With DFT (LDA), we obtain for BiSc (Fm-3m, #225) a D_calc of 8.293 g/cc, an average nearest-neighbor distance of 2.940 Å, a lattice parameter along the a axis of 5.881 Å and an average Bi-site bond length (6 nearest neighbors) of 2.940 Å. In experiments on BiSc (Fm-3m), a = 5.95 Å (NaCl type). With DFT-PBEsol, we obtain for HfTa2N3 (P-3m1) a D_calc of 14.95 g/cc, an average nearest-neighbor distance of 2.201 Å, a lattice parameter along the a axis of 3.118 Å, a lattice parameter c of 7.681 Å and an average Ta-site bond length (6 nearest neighbors) of 2.197 Å.